Calculated properties

DFT (r2SCAN) run on CdNiY2 (P21/m, monoclinic) finished: electronic DOS in a window of about ±0.2 eV centered on the Fermi energy = 0.750 states/eV per atom